DFT results

Task: estimate the HSE06 hybrid DFT result for oxygen on the nitrogen site in alpha-Si$_{3}$N$_{4}$ (6c Wyckoff site, 3 Si neighbors, mean distance 1.73 Å) (remark: this charge state isn't settled).
Answer: d$_{min}$(O–Si), q = -3 1.83 Å and displacement of O from the lattice site in charge state -3 1.61 Å